First-principles data

[r²SCAN shifted to the HSE06 gap] CsRb(N3)2 (#97): direct absorption edge (α = 1 μm⁻¹) = 5.73 eV, computed absorption onset relative to the band gap = 0.22 eV, direct absorption edge (α = 10 μm⁻¹) = 5.83 eV, coefficient of direct absorption for 589 nm light = 0.00 per μm, maximum theoretical PV efficiency for a 0.5-micrometer-thick absorber (direct absorption only) = 0.0 %
[r²SCAN+rVV10 shifted to the HSE06 gap] C12H14CoF2N2O8 (C2/m): direct absorption edge (α = 1 μm⁻¹) = 4.20 eV, computed absorption onset relative to the band gap = 0.41 eV, direct absorption edge (α = 10 μm⁻¹) = 4.25 eV, coefficient of direct absorption for 589 nm light = 0.00 per μm, maximum theoretical PV efficiency for a 0.5-micrometer-thick absorber (direct absorption only) = 0.0 %
[r²SCAN+U+rVV10 shifted to the HSE06 gap] CsRb2CoCl5 (#140): direct absorption edge (α = 1 μm⁻¹) = 4.74 eV, computed absorption onset relative to the band gap = 0.08 eV, direct absorption edge (α = 10 μm⁻¹) = 5.97 eV, coefficient of direct absorption for 589 nm light = 0.00 per μm, maximum theoretical PV efficiency for a 0.5-micrometer-thick absorber (direct absorption only) = 0.0 %
[r²SCAN+rVV10 shifted to the HSE06 gap] C3H4N4O (#14): direct absorption edge (α = 1 μm⁻¹) = 5.34 eV, computed absorption onset relative to the band gap = 0.10 eV, direct absorption edge (α = 10 μm⁻¹) = 5.46 eV, coefficient of direct absorption for 589 nm light = 0.00 per μm, maximum theoretical PV efficiency for a 0.5-micrometer-thick absorber (direct absorption only) = 0.0 %